formula & symmetry & measured & theory & result \\
\hline
Sr3Fe2PdO9 & P-3m1 & - & r2SCAN+U & Fe magnetic moment 3.47 μB; Pd magnetic moment 0.29 μB \\
VO(SO4)·6H2O & P-1 & VOSO4(H2O)6 (stanleyite): refractive index = 1.519 (orthorhombic) & r2SCAN+U+rVV10 shifted to the HSE06 gap & long-wavelength refractive index 1.56; electronic contribution to the dielectric constant 2.45; n(589 nm) 1.58; long-wavelength birefringence 0.141; birefringence at 589 nm 0.151; Abbe number Vd 60 \\
Y2SiTe & R-3m & - & r2SCAN+rVV10 & average Bader volume per Y atom 16.5 Å3; average Bader volume per Si atom 35.5 Å3; average Bader volume per Te atom 40.5 Å3 \\
Cs3BaGe2Cl9 & P-3m1 & - & r²SCAN & electronic band gap at the r2SCAN level without SOC 2.83 eV \\